First-principles data

compound; case; method; result; experiment
beta-molybdenum digermanide; under biaxial strain of +1% in the (001) plane; LDA; "average DOS within approximately ±0.2 eV of the Fermi level 0.238 states/eV per atom; mean Fermi speed 3.907 10⁵ m/s"; -
rocksalt tin(II) selenide; -; WC; "polycrystalline P-wave velocity 3.955 km/s; aggregate shear-wave velocity VS 2.250 km/s; Debye temperature (elastic) 250.1 K"; "SnSe (Pnma): transverse speed of sound 1250 m/s (ultrasonic pulse echo), Debye temperature 142 K (single crystal, 300 K, from elastic constants, from sound velocities along b, ultrasonic pulse-echo); SnSe (α, Pnma): longitudinal speed of sound 2717 m/s"